First-principles data

MgTl₂SiTe₄ (I4̄2m, No. 121)
functional: SCAN+rVV10
calculated bandgap: 0.81 eV

Ca₂RhPt₃ (R3̄m, No. 166), [11̄00]–[0001] shear strain: +2.25%
functional: PBEsol
electronic DOS in a window of about ±0.2 eV centered on the Fermi energy: 0.410 states/eV per atom
strain energy: 1.927 meV per atom
tangential stress: 1.521 GPa

Li2HgSiSe2Te2 (Fmm2), +2.4% shear strain between [010] and [100]
functional: PBEsol
strain energy: 0.387 meV per atom
tangential stress: 0.195 GPa

zinc(II) oxide (P6₃mc, No. 186)
functional: r2SCAN
remark: doubtful
average high-frequency dielectric constant: 4.486
directionally averaged long-wavelength refractive index: 2.118
experiment: ZnO (hexagonal, P63mc): refractive index = 2.02 (anisotropic); ZnO (wurtzite, P63mc): electronic permittivity = 3.7 (298 K)

Rh₅Cu (P4/mmm, No. 123), at 12 gigapascals
functional: r2SCAN
relative volume variation: -4.155 %

Ta₃Mo₂Co (P4/mmm, No. 123)
functional: PET-OMat-S (machine-learned potential)
bulk elastic modulus: 214 GPa

ordered Mo₀.₅W₀.₅Ge₂ (Cmmm, No. 65), at 6 gigapascals
functional: HSE06
electronic DOS in a window of about ±0.2 eV centered on the Fermi energy: 0.074 states/eV per atom

ZrRu₄Ga₃ (P4/mmm, No. 123)
functional: r2SCAN
volume: 14.4 A^3/atom

LaTaC2 (R-3m)
functional: PBEsol
directionally averaged resistivity–mean free path product: 27.21 10⁻¹⁶ Ω m²
resistivity–mean free path product in the basal plane: 30.65 10⁻¹⁶ Ω m²
ρ0λ along c: 22.22 10⁻¹⁶ Ω m²
Hill-averaged Poisson ratio: 0.240
speed of sound (longitudinal, polycrystalline): 5.936 km/s
polycrystalline transverse sound velocity: 3.472 km/s

Cs3Rb3H3BrCl2 (Cm)
functional: PBEsol
average high-frequency dielectric constant: 2.749
directionally averaged long-wavelength refractive index: 1.658

CaRhSiN (P4/nmm, No. 129)
functional: PET-OMAD-S (machine-learned potential)
enthalpy of formation: -1.15 eV per atom

SOI₂ (P2₁/m, No. 11), same cell size and shape as SOBr₂
functional: DD-RSH-CAM
calculated Eg^dir: 1.688 eV